Task: estimate the rev-vdW-DF2//r2SCAN+rVV10 result for the reaction HCl(g) → HCl(surface, split or whole) on surface of amorphous HfO2, initially clean, with HCl adsorbed at an areal density of 2.5 nm⁻² (1.20 nm² surface cell) (remark: not checked against measurements; a rebuilt layer, which a real surface needn't reach; one patch of a glass that a learned potential made).
Answer: integral reaction energy at this coverage, averaged from zero coverage -1.81 eV and mean energy of reaction for raising the coverage from 0.8 per nm² to this value -1.50 eV

Q: What does HSE06//r2SCAN+rVV10 give for the reaction F(g) → F(surface) on originally adsorbate-free Si(100) with buckled dimer rows in p(2×2) order, with 10.2 F nm⁻² added by adsorption (1.18 nm² surface cell) (remark: r2SCAN+rVV10 missed its lab check on metals; a rebuilt layer, which a real surface needn't reach)?
A: The integral reaction energy at this coverage, averaged from zero coverage is -5.31 eV.

Q: What does HSE06//r2SCAN+rVV10 give for the reaction 1/2 Cl2(g) → Cl(surface) on initially bare InP(110), after adsorbing 12.2 Cl per nm² (1.47 nm² cell) (remark: r2SCAN+rVV10 missed its lab check on metals; a rebuilt layer, which a real surface needn't reach)?
A: The integral reaction energy at this coverage, averaged from zero coverage is -1.47 eV and the mean energy of reaction for raising the coverage from 10.9 per nm² to this value is -1.50 eV.

Task: estimate the RPBE//r2SCAN+rVV10 result for the reaction 1/2 O2(g) → O(surface) on O-adsorbed NiAl(110) (θ = 13.0 O/nm², initially adsorbate-free surface) (0.92 nm² surface cell) (remark: r2SCAN+rVV10 missed its lab check; a rebuilt layer, which a real surface needn't reach; r2SCAN+rVV10's magnetism here may be an artefact).
Answer: integral reaction energy at this coverage, averaged from zero coverage -3.40 eV and mean energy of reaction for raising the coverage from 8.7 per nm² to this value -3.83 eV

Q: What does r2SCAN+rVV10 give for the reaction 1/2 H2(g) → H(surface) on surface formed by adsorbing H atoms on bare bixbyite In2O3(111) at an areal density of 4.5 nm⁻² (1.78 nm² surface cell) (remark: not checked against measurements; a rebuilt layer, which a real surface needn't reach; electrons probably enter the slab's conduction band, so it's sensitive to the cell and method)?
A: The integral reaction energy at this coverage, averaged from zero coverage is -0.39 eV and the mean energy of reaction for raising the coverage from 2.3 per nm² to this value is -0.17 eV.

Task: estimate the rev-vdW-DF2//r2SCAN+rVV10 result for the reaction 1/2 F2(g) → F(surface) on F/Ir(111) with 7.9 F atoms nm⁻² adsorbed on the originally clean surface (0.76 nm² surface cell) (remark: r2SCAN+rVV10 missed its lab check).
Answer: integral reaction energy at this coverage, averaged from zero coverage -2.41 eV and mean energy of reaction for raising the coverage from 5.2 per nm² to this value -2.37 eV

Task: estimate the rev-vdW-DF2//r2SCAN+rVV10 result for the reaction HCl(g) → Cl(surface) + 1/2 H2(g) on NiSi(010) (Pnma, b < a and b < c) with 14.2 Cl atoms per nm² adsorbed on the clean surface (1.13 nm² surface cell) (remark: not checked against measurements; a rebuilt layer, which a real surface needn't reach; the starting surface has a lower form).
Answer: integral reaction energy at this coverage, averaged from zero coverage -0.81 eV

Q: What does rev-vdW-DF2//r2SCAN+rVV10 give for the reaction Br(g) → Br(surface) on initially bare Si0.5Ge0.5(100), with buckled dimers (p(2×2)), after adsorbing 1.6 Br per nm² (1.23 nm² surface cell) (remark: r2SCAN+rVV10 missed its lab check on metals; one random arrangement of the alloy)?
A: The integral reaction energy at this coverage, averaged from zero coverage is -3.23 eV.

Task: estimate the RPBE//r2SCAN+rVV10 result for the reaction O(surface) + F2(g) → 2 F(surface) + 1/2 O2(g) on F-modified alpha-Al2O3(0001) carrying 15.3 bridging F per nm², after each of 4.4 O per nm² was replaced by 2 F (1.37 nm² surface cell) (remark: not checked against measurements; a rebuilt layer, which a real surface needn't reach).
Answer: integral reaction energy at this coverage, averaged from zero coverage -3.69 eV

Task: estimate the RPBE//r2SCAN+rVV10 result for the reaction 1/2 H2(g) → H(surface) on H/Ni(110) with 2.9 H atoms nm⁻² adsorbed on the originally clean surface (0.68 nm² surface cell) (remark: r2SCAN+rVV10 missed its lab check; its electronic state is in doubt).
Answer: integral reaction energy at this coverage, averaged from zero coverage -0.20 eV and mean energy of reaction for raising the coverage from 1.5 per nm² to this value -0.27 eV

Q: What does RPBE//r2SCAN+rVV10 give for the reaction H2O(g) → O(surface) + H2(g) on O/Rh(100) with 10.5 O atoms nm⁻² adsorbed on the originally clean surface (1.15 nm² surface cell) (remark: r2SCAN+rVV10 missed its lab check; a rebuilt layer, which a real surface needn't reach)?
A: The integral reaction energy at this coverage, averaged from zero coverage is 1.03 eV.

Q: What does r2SCAN+rVV10 give for the reaction HI(g) → I(surface) + 1/2 H2(g) on I/Pt(111) with 7.5 I atoms nm⁻² adsorbed on the originally clean surface (0.80 nm² surface cell) (remark: this method missed its lab check; a rebuilt layer, which a real surface needn't reach; r2SCAN+rVV10's magnetism here may be an artefact)?
A: The integral reaction energy at this coverage, averaged from zero coverage is -1.38 eV.

Q: What does rev-vdW-DF2//r2SCAN+rVV10 give for the reaction OH(surface) + 1/2 Br2(g) → Br(surface) + 1/2 O2(g) + 1/2 H2(g) on hydroxylated monoclinic ZrO2(-111), with 4.5 bridging OH per nm², after replacing 1.5 OH per nm² by Br (1.33 nm² surface cell) (remark: not checked against measurements)?
A: The integral reaction energy at this coverage, averaged from zero coverage is 1.34 eV.

Task: estimate the r2SCAN+rVV10 result for the reaction O(surface) + H2S(g) → S(surface) + H2O(g) on initially bare anatase TiO2(101), after replacing 1.7 O per nm² by S (1.16 nm² cell) (remark: not checked against measurements).
Answer: integral reaction energy at this coverage, averaged from zero coverage 0.21 eV and mean energy of reaction for raising the coverage from 0.9 per nm² to this value 0.20 eV

Task: estimate the RPBE//r2SCAN+rVV10 result for the reaction NH2(surface) + 1/2 Br2(g) → Br(surface) + 1/2 N2(g) + H2(g) on β-Si3N4(0001) with 6.0 NH2 and 6.0 NH per nm², after replacing 2.0 NH2 per nm² by Br (1.50 nm² cell) (remark: not checked against measurements).
Answer: integral reaction energy at this coverage, averaged from zero coverage -0.09 eV

Task: estimate the HSE06//r2SCAN+rVV10 result for the reaction O(surface) + H2S(g) → S(surface) + H2O(g) on initially bare wurtzite ZnO(10-10) after substitution of 0.7 O/nm² by S (1.34 nm² surface cell) (remark: not checked against measurements).
Answer: integral reaction energy at this coverage, averaged from zero coverage -1.24 eV

Q: What does HSE06//r2SCAN+rVV10 give for the reaction H(g) → H(surface) on originally adsorbate-free Ge(100) with buckled dimer rows in p(2×2) order, with 4.7 H nm⁻² added by adsorption (1.28 nm² surface cell) (remark: r2SCAN+rVV10 missed its lab check on metals)?
A: The integral reaction energy at this coverage, averaged from zero coverage is -2.90 eV.

Q: What does HSE06//r2SCAN+rVV10 give for the reaction OH(surface) + 1/2 F2(g) → F(surface) + 1/2 O2(g) + 1/2 H2(g) on AlN(10-10), with one OH on each top Al and one H on each top N, after replacing 4.3 OH per nm² by F (0.93 nm² surface cell) (remark: not checked against measurements; the starting surface has a lower form)?
A: The integral reaction energy at this coverage, averaged from zero coverage is -0.77 eV.

Q: What does rev-vdW-DF2//r2SCAN+rVV10 give for the reaction H(g) → H(surface) on initially bare Pd(111), after adsorbing 3.8 H per nm² (0.79 nm² cell) (remark: r2SCAN+rVV10 missed its lab check; its electronic state is in doubt; r2SCAN+rVV10's magnetism here may be an artefact)?
A: The integral reaction energy at this coverage, averaged from zero coverage is -2.97 eV.

Q: What does rev-vdW-DF2//r2SCAN+rVV10 give for the reaction 1/2 F2(g) → F(surface) on F/Al(100) with 0.8 F atoms nm⁻² adsorbed on the originally clean surface (1.27 nm² surface cell) (remark: r2SCAN+rVV10 missed its lab check)?
A: The integral reaction energy at this coverage, averaged from zero coverage is -4.19 eV.

Q: What does HSE06//r2SCAN+rVV10 give for the reaction OH(surface) + 1/2 F2(g) → F(surface) + 1/2 O2(g) + 1/2 H2(g) on OH/H2O-terminated GaN(0001) (3:1, one ligand on every top Ga) after OH-to-F exchange at 5.7 sites/nm² (1.05 nm² surface cell) (remark: not checked against measurements; the polar slab has an unscreened field; the starting surface has a lower form)?
A: The integral reaction energy at this coverage, averaged from zero coverage is -0.60 eV.

Q: What does r2SCAN+rVV10 give for the reaction 1/2 F2(g) → F(surface) on (2×2) phase of oxygen on Ru(0001) (0.25 monolayer, threefold hcp sites) after fluorine adsorption to a coverage of 4.0 atoms nm⁻² (1.01 nm² surface cell) (remark: this method missed its lab check)?
A: The integral reaction energy at this coverage, averaged from zero coverage is -3.18 eV.

Task: estimate the rev-vdW-DF2//r2SCAN+rVV10 result for the reaction O(surface) + Br2(g) → 2 Br(surface) + 1/2 O2(g) on initially clean MgO(100) with 2.8 nm⁻² of O replaced, each by 2 Br (1.41 nm² surface cell) (remark: not checked against measurements; a rebuilt layer, which a real surface needn't reach).
Answer: integral reaction energy at this coverage, averaged from zero coverage 0.70 eV

Q: What does HSE06//r2SCAN+rVV10 give for the reaction HF(g) → HF(surface, split or whole) on HF-modified hydroxylated α-cristobalite SiO2(101), starting from 4.9 single silanols per nm² and adsorbing 2.5 HF per nm² (1.63 nm² surface cell) (remark: not checked against measurements)?
A: The integral reaction energy at this coverage, averaged from zero coverage is -0.96 eV and the mean energy of reaction for raising the coverage from 1.2 per nm² to this value is -0.96 eV.

Task: estimate the RPBE//r2SCAN+rVV10 result for the reaction HF(g) → F(surface) + 1/2 H2(g) on initially bare diamond(100), with symmetric dimers (2×1), after adsorbing 2.0 F per nm² (1.01 nm² cell) (remark: r2SCAN+rVV10 missed its lab check on metals; r2SCAN+rVV10's magnetism here may be an artefact).
Answer: integral reaction energy at this coverage, averaged from zero coverage -0.80 eV

Task: estimate the RPBE//r2SCAN+rVV10 result for the reaction 1/2 I2(g) → I(surface) on I-adsorbed RuAl(110) (θ = 4.0 I/nm², initially adsorbate-free surface) (1.00 nm² surface cell) (remark: r2SCAN+rVV10 missed its lab check; r2SCAN+rVV10's magnetism here may be an artefact).
Answer: integral reaction energy at this coverage, averaged from zero coverage -1.63 eV and mean energy of reaction for raising the coverage from 1.0 per nm² to this value -1.62 eV

Q: What does HSE06//r2SCAN+rVV10 give for the reaction 1/2 H2(g) → H(surface) on initially clean amorphous InGaZnO4 with 12.0 adsorbed H atoms per nm² (1.16 nm² surface cell) (remark: not checked against measurements; a rebuilt layer, which a real surface needn't reach; one patch of a glass that a learned potential made)?
A: The integral reaction energy at this coverage, averaged from zero coverage is -0.40 eV and the mean energy of reaction for raising the coverage from 6.9 per nm² to this value is -0.23 eV.

Q: What does rev-vdW-DF2//r2SCAN+rVV10 give for the reaction 1/2 N2(g) → N(surface) on initially bare Cu(110), after adsorbing 8.4 N per nm² (0.72 nm² cell) (remark: r2SCAN+rVV10 missed its lab check; a rebuilt layer, which a real surface needn't reach)?
A: The integral reaction energy at this coverage, averaged from zero coverage is 0.59 eV and the mean energy of reaction for raising the coverage from 5.6 per nm² to this value is 0.61 eV.

Task: estimate the RPBE//r2SCAN+rVV10 result for the reaction OH(surface) + 1/2 Cl2(g) → Cl(surface) + 1/2 O2(g) + 1/2 H2(g) on hydroxylated β-Ga2O3(010) (terminal OH: 5.8 nm⁻², bridging OH: 5.8 nm⁻²) after 0.7 OH → Cl substitutions per nm² (1.37 nm² surface cell) (remark: not checked against measurements).
Answer: integral reaction energy at this coverage, averaged from zero coverage 0.91 eV

Q: What does rev-vdW-DF2//r2SCAN+rVV10 give for the reaction Cl(g) → Cl(surface) on Cl/W(110) with 4.7 Cl atoms nm⁻² adsorbed on the originally clean surface (0.85 nm² surface cell) (remark: r2SCAN+rVV10 missed its lab check)?
A: The integral reaction energy at this coverage, averaged from zero coverage is -4.24 eV.

Task: estimate the RPBE//r2SCAN+rVV10 result for the reaction HCl(g) → HCl(surface, split or whole) on hydroxylated rutile SnO2(110), with 4.7 terminal OH and 4.7 bridging OH per nm², after adsorbing 0.8 HCl per nm² (1.29 nm² surface cell) (remark: not checked against measurements; sensitive to the slab's thickness).
Answer: integral reaction energy at this coverage, averaged from zero coverage -0.62 eV

Q: What does RPA@PBEsol//r2SCAN+rVV10 give for the reaction OH(surface) + HCl(g) → Cl(surface) + H2O(g) on OH-terminated 4H-SiC(0001) (one OH per surface Si) with 1.0 OH/nm² replaced by Cl (0.98 nm² surface cell) (remark: r2SCAN+rVV10 missed its lab check on metals; on the hexagonally stacked one of this polytype's two terraces; the starting surface has a lower form)?
A: The integral reaction energy at this coverage, averaged from zero coverage is 0.39 eV.